Simulation summary

formula; symmetry; functional; mean radius of the first coordination shell around the antimony site [angstrom]
Ag3Sb11; Cm; HSE06 hybrid DFT; 2.826
monoclinic InGa2BSb3P; Cm, monoclinic; r2SCAN meta-GGA; 2.589